{"formula": "Hf2ZrSiC4", "sg": "P3m1", "case": "(11-20) surface, 5.2 Å film", "xc": "HSE12s", "theoretical smallest direct gap [eV]": 1.142}
{"formula": "Sr₆ZnBi₂", "sg": "P31m", "case": "point defect Vac_Sr (q = 0) (11-fold site), 27-atom cell, from the pure elements", "xc": "GGA-PBEsol", "formation energy [eV]": 0.8}